Simulation summary

Formula	Space group	Case	Functional	Result	experiment
Ga<sub>2</sub>CuTa	P4/mmm	-	DFT-PBEsol	N(E) within ~0.4 eV of E<sub>F</sub> 0.235 states/eV per atom	-
W<sub>3</sub>Se<sub>4</sub>STe	P1	-	PET-OMat-S+D3(BJ) (machine-learned potential)	bulk modulus 55 GPa	-
Ca4La3YIr4Zn4	C2	-	DFT (r2SCAN)	E<sub>form</sub> -0.54 eV atom⁻¹	-
InMnHf<sub>2</sub>(110) slab	P4/mmm	6.6 Å film	DFT (LDA)	work function φ 4.18 eV	-
CrTiC<sub>2</sub>	P6<sub>3</sub>/mmc	-	DFT (LDA)	N(E) within ~0.4 eV of E<sub>F</sub> 0.246 states/eV per atom	-
BiGa<sub>3</sub>(0001) slab	P6<sub>3</sub>/mmc	4.6 Å film	DFT (r2SCAN)	surface energy 0.46 J m-2	-
MgLa2	Cmcm	(100) surface, 3.8 Å film	PET-OMat-S (machine-learned potential)	surface energy 0.78 J m-2	-
Ruddlesden-Popper barium orthostannate	-	point defect Si<sub>O</sub> (next to 1 Sn), 1 in 20	MACE-MPA-0 (machine-learned potential)	substitutional energy 7.09 eV	-
GaAu<sub>3</sub>Sr<sub>2</sub>	Pmm2	point defect Si<sub>Ga</sub>, 1 in 4	hybrid DFT (HSE06)	substitutional energy 0.18 eV	-
GaZr<sub>2</sub>Sb<sub>3</sub>	P-4m2	point defect W<sub>Zr</sub>, 1 in 8	DFT (r2SCAN)	N(E) within ~0.4 eV of E<sub>F</sub> 0.334 states/eV per atom	-
BiCdRbCl<sub>6</sub>	P312	-	PET-OMAD-S (machine-learned potential)	volume per atom 32.9 Å^3/atom	-
KHI<sub>2</sub>	I4/mcm	-	DFT-PBEsol	hole conductivity effective mass (directional harmonic mean) 0.694 m0; arithmetic mean of the Voigt and Reuss shear moduli 5.81 GPa; E<sub>Hill</sub> 14.85 GPa; c<sub>11</sub> 22.93 GPa; c<sub>12</sub> 11.94 GPa; c<sub>13</sub> 5.90 GPa	-
LaRhSn	P31m	Bi substituting for Sn, 1 in 9	hybrid DFT (HSE06)	substitutional energy 0.01 eV	-
Al<sub>4</sub>GaInAs<sub>6</sub>	Cm	-	hybrid DFT (HSE06)	E<sub>form</sub> -0.55 eV atom⁻¹	-
B3 aluminum arsenide(110) slab	-	8.0 Å film	PBEsol+SOC	calculated minimum direct band gap 1.599 eV	bulk AlAs (zincblende, F-43m): smallest direct gap 3.02 eV (300 K)
AmI<sub>2</sub> (americium(II) iodide)	P2<sub>1</sub>/c	point defect Br<sub>I</sub> (3-fold site), 1 in 16	DFT-PBEsol	net μ<sub>spin</sub> per cell 56 μB; maximum site-projected spin moment 6.624 μB	-